{"compound": "MgGa₂HfO₆", "space_group": "R3, No. 146", "method": "DFT (PBEsol)", "remark": "doubtful", "orientationally averaged effective hole mass (harmonic average) [m₀]": 2.287}